[harmonic transition-state theory on RPBE//rev-vdW-DF2] H2O2(ads) → 2 OH(ads) on W(110) (remark: no saddle, as the path falls straight to the products; a reactant or product has no intact minimum): log10 of the backward rate constant in site⁻¹ s⁻¹ at 300 °C and unit coverages = -16.1